## nickel dioxide (I41/amd)
RPA@r²SCAN results
energy relative to the P-3m1 structure: 266.5 meV/atom

## zinc diarsenide (I4122)
r2SCAN results
energy relative to the P-3m1 structure: -254.4 meV/atom

## NaCl-type magnesium telluride
HSE06+D3 results
remark: doubtful: two programs disagree under rev-vdW-DF2
energy relative to the P-3m1 structure: -23.35 meV/atom